{"formula": "Al2Y2La2SrSiO12", "sg": "I41/acd", "xc": "an estimate of Ce³⁺'s light (r2SCAN+U ΔSCF and a learned potential's force constants, scaled to measurement)", "estimated Ce³⁺ 5d–4f photoluminescence (PL) energy [eV]": 2.19}
{"formula": "Al2CdSiAs4", "sg": "I-42m", "xc": "r2SCAN+rVV10", "net magnetic moment μ [μB per atom]": 0.00}
{"formula": "Sc2PS", "sg": "R-3m", "xc": "r2SCAN+rVV10", "calculated E_gap [eV]": 0.00}
{"formula": "(0001)-oriented Ag2BaGeS4 surface", "sg": "P3121", "xc": "r2SCAN+rVV10", "surface formation energy [J/m2]": 0.59}
{"formula": "ZnPbO2", "sg": "P3121", "xc": "r²SCAN", "formation energy [eV atom⁻¹]": -1.28}
{"formula": "Zn2MgAs2", "sg": "P-3m1", "xc": "r2SCAN+rVV10", "volume per atom [Å^3/atom]": 18.8}
{"formula": "Ni5SiTe2", "sg": "I4/mmm", "xc": "r²SCAN", "net magnetic moment μ [μB per atom]": 0.00}
{"formula": "Sn4SrAs5", "sg": "I4/m", "xc": "r²SCAN", "incompressibility [GPa]": 56}
{"formula": "downeyite (selenious anhydride)", "xc": "r2SCAN+rVV10", "total (electronic + ionic) dielectric constant used for polaron modeling": 9.9, "average LO phonon energy [meV]": 66}
{"formula": "(010)-oriented TiMnN2 surface", "sg": "Pna21", "xc": "r²SCAN", "surface formation energy [J/m2]": 1.84}
{"formula": "Zr2Te3", "sg": "R-3", "xc": "r2SCAN+rVV10", "volume per atom [Å^3/atom]": 28.4}
{"formula": "BiCa2I", "sg": "R-3m", "case": "carriers: holes", "xc": "HSE06 without spin-orbit coupling, at 300 K", "m*_DOS,h (HSE06, w/o SOC) [m₀]": 1.50}